DFT results

At the DFT (PBEsol) level, diffusion of F atoms along the Σ5 (310) symmetric tilt grain boundary ([001] tilt axis) in bcc W (remark: the same calculation in r2SCAN missed its lab check) shows an energy of the substitutional F above the most stable state of F there of 0.40 eV and an energy of the interstitial F above the most stable state of F there of 0.00 eV. At the DFT (PBEsol) level, diffusion of F along the (112̄2)[11̄00] symmetric tilt GB in hcp Ru (remark: the same calculation in r2SCAN missed its lab check) shows an energy of the substitutional F above the most stable state of F there of 0.00 eV and an energy of the interstitial F above the most stable state of F there of 1.00 eV.